| Crystal | Symmetry | Functional | Result |
|---|---|---|---|
| cubic AuBaSbSr | F4̄3m | DFT-LDA | m_e* 0.12 m₀ |
| cubic ordered Hf₀.₅Ti₀.₅Ni₂ | F4̄3m | HSE06 hybrid DFT | V/N 12.9 Å^3/atom |